Calculated properties

Crystal; Symmetry; Case; Method; Remark; Result
(111) face of bare rhodium; -; ordered monolayer of the thiol C11H22S (R-SH → RS* + ½ H2, R = undec-10-enyl); optB88-vdW on rev-vdW-DF2 geometries; "not checked against measurements; a small difference, which magnifies errors"; "reaction energy per added molecule (on going from 4.02 to 4.60 per nm², negative if favourable) -2.7 eV; reaction energy per added molecule (on going from 4.60 to 5.36 per nm², negative if favourable) -1.9 eV"
HfO2; Pca21, orthorhombic; Al_Hf-Y_Hf pair, ground-state structure at each charge state q; HSE06; not checked against measurements; "lowest principal value of the elastic dipole (positive if it expands the crystal) (charge 0) 4.7 eV; middle principal value of the elastic dipole (positive if it expands the crystal) (charge 0) 11.2 eV; highest principal value of the elastic dipole (positive if it expands the crystal) (charge 0) 12.4 eV"
amorphous In-Zn oxide (In:Zn = 1:5); -; "Zn atom (bonded to 4 O; 3.82 Å from the defect) at an O vacancy (charge 0; the missing O was bonded to 4 Zn; nearest metals Zn at 1.7 Å, Zn at 1.8 Å, Zn at 1.9 Å, Zn at 2.1 Å and Zn at 3.2 Å)"; HSE06 on r2SCAN geometries; "such values missed their lab check; a learned potential made the glass; it may ionize in a larger cell"; quadrupole coupling C_Q of ⁶⁷Zn 25.5 MHz
short-circuited CoSi2(001)/Hf0.5Zr0.5O2(001)/CoSi2(001) capacitor with a ferroelectric Pca2_1 film and Si-terminated electrodes; -; 8 cation planes thick, ordered alloy, fluorite-type CoSi2 strained to fit the film, abrupt single-domain model, polarization counted from cubic fluorite, with 1/2 F added for each outermost cation at its top interface; TASK on r2SCAN+rVV10 geometries; "not checked against measurements; the electrode is strained by up to 5.1%; an electrode reconstructed; such voltages were far off in lab checks, mostly with the wrong sign"; built-in voltage (top electron barrier minus bottom, at zero displacement field) 0.00 V
gaseous Fe3(CO)9Te2; -; from the P-1 polymorph, 2 formula units per primitive cell; rev-vdW-DF2; -; "dipole moment 1.23 D; lowest harmonic wavenumber 13 cm-1; mean Fe-C bond length 1.769 Å; mean Fe-Te bond length 2.544 Å; mean bridged Fe-Fe distance 2.701 Å"
oxygen vacancy near the interface of nitridation-treated SiO2 on the polar surfaces of 4H-SiC; -; 2.3 Å into the amorphous SiO2 from interface 1, the Si face, (0001), of 4H-SiC against nitrided SiO2, total charge +1, reaction: Si-H-Si → Si-Si + H on a nearby anion; HSE06; "one path at one site in one model; a higher saddle may be missing; the products have a lower arrangement; not checked against measurements"; reverse barrier 1.43 eV
ordered Hf0.5Zr0.5O2; Pc, monoclinic; Co_Hf, polar orthorhombic phase, Hf and Zr in alternate (001) planes, charge +1, spin 1, about C1 symmetry, nucleus: O with 1 Co at 1.88 Å, 1 Hf at 2.14 Å and 2 Zr at 2.15 to 2.30 Å, 1.88 Å from the atom with the most spin; HSE06; "a lower, rearranged state exists; the ground state is unsure"; net p spin on the atom (in its PAW sphere) -0.061 electrons
α-quartz SiO2(10-10) surface with 7.6 vicinal silanols/nm²; -; "band of the symmetric Si-C stretch of CH3 bonded to Si (mixed with the symmetric Si-O stretch of O bonded to two Si; one mode per cell) at the reacting site after the step O-H* + SiMe3(NMe2) → O-SiMe3* + HNMe2, 1.3 nm² surface cell"; PBEsol; "not checked against measurements; the product may have lower forms; less sure, as it couples to atoms that were held; rough, from few k-points"; infrared intensity (per cell, summed over both in-plane directions) 23 km/mol
diffusion of the pair of substitutional Cl and a vacancy on Si sites in bulk C54 TiSi2; -; -; RPBE; the same calculation in r2SCAN missed its lab check; migration barrier 1.13 eV
low-density non-crystalline InGaZnO4 (mass density 5.53 g/cm³); -; "In atom (neighbours O at 2.10, 2.10, 2.19, 2.21, 2.22 and 2.35 Å; nearest metal In at 3.23 Å; 4.65 Å from the defect) at an O vacancy with one H 2.4 Å away (charge 0; as H on metal; the missing O was bonded to 2 In and 1 Zn; the metals nearest to the vacant site are In at 1.9 Å, In at 2.3 Å, Zn at 2.4 Å, In at 3.2 Å and Zn at 3.3 Å)"; HSE06 on r2SCAN geometries; "a learned potential made the glass; this form is never the stable one in HSE06"; "net s spin on the atom (in its PAW sphere) 0.003 electrons; net p spin on the atom (in its PAW sphere) 0.000 electrons; net d spin on the atom (in its PAW sphere) 0.001 electrons"
4H-SiC; -; F_C-Ga_Si pair, 4H polytype, charge 0, on the Si site with 4 C at 1.89 to 1.90 Å and the C site with 4 Si at 1.89 Å, atom: Ga with 3 C at 1.94 to 1.95 Å and 1 F at 2.07 Å, part of the defect; PBEsol ΔSCF on r2SCAN geometries; such values missed their lab check, which had only other elements; core-level Ga 2p binding-energy shift (relative to Ga on Si's site at charge -1) 1.17 eV
non-crystalline In–Ga–Zn oxide with [In]:[Ga]:[Zn] = 3:1:1; -; O atom (bonded to 2 In and 1 Zn at 2.00 to 2.12 Å), undefected host, quenched structure no. 7; HSE06 on r2SCAN geometries; "such values missed their lab check; a learned potential made the glass"; quadrupole coupling C_Q of ¹⁷O 5.67 MHz
diamond cubic Si; Fd-3m, cubic; Pt_Si-S_Si pair, μ_tot(q = +1) = 1 μB, μ_tot(q = 0) = 2 μB; r2SCAN; "the spin is unsure; other motions may carry the capture; from an extrapolated curve; such barriers missed their lab check, and real ones can be far lower"; Marcus capture barrier (hole capture at charge 0) 0.42 eV
the aqueous cleavage of the Si-N bond of SiF3-NHCH3 (a cluster model of SiCN) by HF with H3O⁺; -; 3 further explicit waters, etchant at 1 mol/L, its parts already together, associative path; DLPNO-CCSD(T)/CBS//B3LYP-D4 plus ωB97M-V/SMD solvation; this method missed its lab check; "Gibbs energy of the reactant complex relative to the separated reactants (25 °C) 31.8 kJ/mol; Gibbs energy of the first intermediate relative to the separated reactants (adduct, 25 °C) -37.2 kJ/mol; Gibbs energy of the second intermediate relative to the separated reactants (adduct, 25 °C) -75.1 kJ/mol; Gibbs energy of the third transition state relative to the separated reactants (Si-N breaks and H transfer, 25 °C) -1.1 kJ/mol; Gibbs energy of the product complex relative to the separated reactants (25 °C) -115.5 kJ/mol"
bilayer of BiTeI (Te-Bi-I from the bottom) sliding from AbC AbC to AbC BcA stacking; -; stacking written from the bottom layer up, anion sites capitalized; HSE06-D3(BJ) on r2SCAN+rVV10 geometries; not checked against measurements; "change in the electrostatic potential step (vacuum above minus below) 14.9 mV; switchable 2D polarization (half the magnitude of the change in the vertical dipole per area) 0.066 pC/m"
hydroxylated α-Al2O3(1-102) (4.1 terminal OH/nm², 4.1 bridging OH/nm²); -; "surface Al atom (bonded to 5 O, and to O of the adsorbate; 1.6 Å below the adsorbate-free surface's top heavy atom) beside intact adsorbed acetylacetone (enol), θ = 0.82 nm⁻²"; r2SCAN+rVV10; at best metastable, as a reacted form is lower; "shortest bond length Al-O 1.79 Å; longest bond length Al-O 2.00 Å; bond length Al-O (to the adsorbate) 1.86 Å"
bare Cu(100); -; ordered monolayer of the phosphonic acid C12H24F3O3P (R-PO(OH)2 → RPO3H* + ½ H2, R = 12,12,12-trifluorododecyl), 4.51 molecules per nm², 2 per cell; BEEF-vdW on rev-vdW-DF2 geometries; not checked against measurements; "reaction energy per molecule (from the uncoated surface and the gas, negative if favourable) -2.01 eV; work function of the uncoated surface 4.73 eV"
O + Nb(CH3)3Cl2 → OH + Nb(CH2)(CH3)2Cl2 (abstraction, gas phase); -; -; transition-state theory with Eckart tunneling on r2SCAN-D4//ωB97X-D3(BJ); "not checked against measurements; the pair may be trapped as a complex"; "log10 of the rate constant in cm³ molecule⁻¹ s⁻¹ (100 °C, high-pressure limit) -9.3; log10 of the rate constant in cm³ molecule⁻¹ s⁻¹ (200 °C, high-pressure limit) -9.3; log10 of the rate constant in cm³ molecule⁻¹ s⁻¹ (300 °C, high-pressure limit) -9.3; log10 of the rate constant in cm³ molecule⁻¹ s⁻¹ (400 °C, high-pressure limit) -9.4"
the gas-phase dissociative electron attachment e⁻ + CoI(CO)3 → Co(CO)3⁻ + I; -; -; CCSD(T)//ωB97X-D3(BJ); "not checked against measurements; a large triples correction; a ground state's spin is unsure"; thermochemical threshold energy at 0 K 0.15 eV
the reaction SiH3N(CH3)2* → SiH2N(CH3)2* + H* on Si-terminated CoSi2(111) precovered with 4.0 (Cp) per nm²; -; 1.49 nm² cell; optB88-vdW//rev-vdW-DF2; "the same calculation in rev-vdW-DF2 missed its lab check on clean surfaces' barriers; the layer has a lower arrangement that the search missed; the saddle has no imaginary mode on a rigid slab; the layer rearranges into a higher form than its reference, and a lower one may exist; the clean surface was searched harder than the layer; it binds differently on the clean surface; the clean surface's cell may differ in width; the clean surface's value is doubtful"; energy of the transition state less that on the clean surface, both relative to the gas 1.15 eV
gas-phase protolysis Pt(MeCp)(CH3)2I + HI → Pt(MeCp)(CH3)I2 + CH4; -; -; transition-state theory with Eckart tunneling on ωB97M-V//ωB97X-D3(BJ); this method missed its lab check on rates; "log10 of the rate constant in cm³ molecule⁻¹ s⁻¹ (100 °C, high-pressure limit) -29.0; log10 of the rate constant in cm³ molecule⁻¹ s⁻¹ (200 °C, high-pressure limit) -25.9; log10 of the rate constant in cm³ molecule⁻¹ s⁻¹ (300 °C, high-pressure limit) -23.9; log10 of the rate constant in cm³ molecule⁻¹ s⁻¹ (400 °C, high-pressure limit) -22.4"
single Pt atom adsorbed on a pseudomorphic Cu single layer on Pt(111); -; -; PBEsol; "the same calculation in r2SCAN+rVV10 missed its lab check on metal adatoms; the added element's arrangement is assumed"; adsorption energy from the free atom (negative if bound) -5.255 eV
S in place of one Ti atom 1.1 Å below the Si/Ti-terminated Ti5Si3(0001) surface; -; S relaxes off the site; RPBE on rescaled rev-vdW-DF2 geometries; "the same calculation in rev-vdW-DF2 missed its lab check on pure metals; metastable, as the impurity lies over 1 eV lower away from the site"; "substitution energy (S taken from gaseous H2S minus H2, Ti returned to solid Ti) 2.87 eV; segregation energy (from the like site 3.8 Å deep, negative if this site is favored) -0.04 eV"
WC; P-6m2; Br migration by the interstitial mechanism, at rest Br takes a site of C and pushes that atom out, at the highest saddle for diffusion in three dimensions, Br next to 3 C and 4 W; r2SCAN; rough, from a coarse k-mesh; relaxation volume 23.3 Å³
RuAl(110) with 1.0 Br per nm² on its terrace; -; etch step *RuBr + *Br → RuBr2(g) (the Ru is an adatom, and takes Br from the terrace), 1.00 nm² supercell; r2SCAN+rVV10; r2SCAN+rVV10's magnetism here may be an artefact; "Ru-Br distance at the transition state (a bond that the reaction forms) 3.37 Å; Al-Br distance at the transition state (a bond that the reaction breaks) 2.83 Å; Ru-Br distance at the transition state (a bond that the reaction breaks, shorter of two) 2.56 Å; Ru-Br distance at the transition state (a bond that the reaction breaks, longer of two) 2.63 Å; lower bound on the transition state's imaginary frequency 45 cm-1"
2H-WSe2 (P63/mmc) with Ti on 4.17% of the W sites (6.7×10²⁰ cm⁻³); -; bulk layered crystal, periodic array of neutral dopants, at the undoped r2SCAN+rVV10 lattice, no spin-orbit coupling; r2SCAN on r2SCAN+rVV10 geometries; the same calculation in HSE06 missed its lab check; "optical effective mass along c (undoped host with as many holes in rigid bands) 1.29 m_e; optical effective mass perpendicular to c (undoped host with as many holes in rigid bands) 0.747 m_e"
O vacancy near the interface of a SiO2 layer on the polar faces of Al0.25Ga0.75N; -; 3.0 Å into the amorphous SiO2 from interface 1, the metal face, (0001), of Al0.25Ga0.75N against SiO2, total charge 0, reaction: Si-Si + H2O → Si-OH + H-Si; HISS; "one path at one site in one model; the molecule starts bonded to another atom; may include a change elsewhere in the stack; more than one step, with one saddle converged; not checked against measurements"; forward barrier 3.71 eV
amorphous In-Ga-O with In:Ga = 1:2; -; In atom (bonded to 6 O at 2.14 to 2.42 Å), undefected host, quenched structure no. 8; r2SCAN; "such values missed their lab check, which had only other elements; a learned potential made the glass; the sign means little, as η is near 1"; "quadrupole coupling C_Q of ¹¹⁵In -169 MHz; field-gradient asymmetry η 0.95"
Tm-doped polar orthorhombic ZrO2 (Pca2₁) with Tm on 6.25% of cation sites and charge-compensating vacancies on 1.56% of O sites; -; stress-free, Zr30Tm2O63 SQS supercell, one configuration; r2SCAN+rVV10; -; "effective coordination number of Tm 6.4; mean bond length of Tm 2.241 Å; effective coordination number of Zr 6.6; mean bond length of Zr 2.144 Å; effective coordination number of O 3.4; mean bond length of O 2.147 Å"
TiO2 termination of the clean tetragonal SrTiO3(001) surface; -; "etch step *OH + *OH → *O + H2O(g) (H2O forming from OH and a neighbouring OH; once the site has reacted with 2 HF), 1.21 nm² supercell"; rev-vdW-DF2//r2SCAN+rVV10; "not checked against measurements; a higher saddle may lie on the way; the initial surface may have a lower form"; overall barrier (largest rise from any state to a later one, desorption included) 1.09 eV
amorphous Ga-Zn oxide (Ga:Zn = 1:5); -; "Ga atom (bonded to 5 O; 2.62 Å from the defect) at interstitial H (charge -1; as H on metal; nearest metals Zn at 1.6 Å, Ga at 2.6 Å, Zn at 2.7 Å, Zn at 3.0 Å and Ga at 3.0 Å)"; r2SCAN; "such values missed their lab check; a learned potential made the glass; usually not the lowest form at this charge; includes a lasting rearrangement of the glass"; "quadrupole coupling C_Q of ⁷¹Ga -13.0 MHz; field-gradient asymmetry η 0.55"
oxidation of the Si–Ge bond in the SiGe cluster model Si(GeH3)(OH)2-GeH3 by HO2⁻ in water; -; with 6 extra water molecules treated explicitly, 1 mol L⁻¹ etchant, oxidation via a multistep mechanism; ωB97M-V/C-PCM//B3LYP-D4; this method missed its lab check; "Gibbs energy of the reactant complex relative to the separated reactants (25 °C) -19.1 kJ/mol; Gibbs energy of the first transition state relative to the separated reactants (Si-O forms, 25 °C) 11.0 kJ/mol; Gibbs energy of the intermediate relative to the separated reactants (adduct, 25 °C) -14.5 kJ/mol; Gibbs energy of the second transition state relative to the separated reactants (Ge-O forms, Si-Ge breaks, O-O breaks and H transfer, 25 °C) 5.3 kJ/mol; Gibbs energy of the product complex relative to the separated reactants (25 °C) -474.1 kJ/mol"